Simulation summary

compound, case, theory, remark, oxygen-17 quadrupolar coupling C_Q [MHz]
a-InGaZnO4 model prepared by cooling at 3 K/ps, "O atom (bonded to 1 In, 1 Ga and 1 Zn; to 1 In, 1 Ga and 2 Zn without the defect; 2.84 Å from the defect) at an O vacancy (charge 0; the missing O was bonded to 1 In and 2 Ga; nearest metals Ga at 1.7 Å, In at 1.9 Å, Ga at 2.4 Å, In at 3.3 Å and Ga at 3.4 Å)", HSE06 on r²SCAN geometries, such values missed their lab check; a learned potential made the glass, -4.10